First-principles data

Compound & Space group & System & Functional & Result \\
\hline
NiAl & Pm-3m & Mn migration by the vacancy mechanism, on Ni's site, paired with a vacancy of Ni & optB86b-vdW on r2SCAN geometries & magnetic moment of the manganese atom in the minimum-energy configuration 1.87 μB \\
Cu & #225 & Mn solute atom at the (111) surface, Mn substituting for an edge Cu atom of the close-packed B-type step (triangular microfacet) on unreconstructed vicinal (332), terrace width 11.7 Å, one Mn per 7.6 Å of step & RPBE on rescaled PBEsol geometries & local magnetic moment on Mn 4.1 μB \\